bare Ru(0001) surface, surface Ru atom (bonded to 2 H and 9 Ru; level with the adsorbate-free surface's top heavy atom) beside reacted H2 (split into 2 × H (on Ru)), θ = 0.99 nm⁻² by r²SCAN on r²SCAN+rVV10 geometries (remark: other products may be lower) → ground-state Bader charge of Ru 0.10 e, Bader charge of Ru with the core hole (hole charge included) -0.20 e